Computed values

| formula | system | functional | remark | XPS chemical shift of Co 2p3/2 from the substrate component [eV] | Co 2p3/2 core-level shift excluding final-state screening, relative to the same line of the substrate [eV] | Co 2p3/2 core-level shift from the substrate line (final-state part only) [eV] |
|---|---|---|---|---|---|---|
| clean (0001) surface of cobalt | surface Co atom (bonded to 9 Co, and to C of the adsorbate; 0.2 Å above the adsorbate-free surface's top heavy atom; one of 3 alike) beside intact adsorbed tricarbonyl(1,3-cyclohexadiene)ruthenium, at a coverage of 1.19/nm² | r²SCAN ΔSCF on r²SCAN+rVV10 geometries | its lab check passed, but had no case like this; about the mean of a spin-split line | -0.04 | -0.07 | 0.03 |